Calculated properties

| Formula | Case | Theory | Remark | Initial-state Zn 1s binding-energy shift (relative to its element's mean in the defect-free film) [eV] | Initial-state Zn 1s binding-energy shift (relative to the same atom without the defect) [eV] |
|---|---|---|---|---|---|
| InGaZnO4 with an amorphous structure | Zn atom (bonded to 5 O; 3.07 Å from the defect) at interstitial H (charge +1; as a hydroxyl; nearest metals Zn at 2.3 Å, In at 2.5 Å, Zn at 2.6 Å, Ga at 2.6 Å and Zn at 2.8 Å) | r2SCAN meta-GGA | not checked against measurements; a learned potential made the glass; without the cell's charged background, about 0.2 eV higher per unit of positive charge; with the core hole its sign may differ | -0.15 | 0.00 |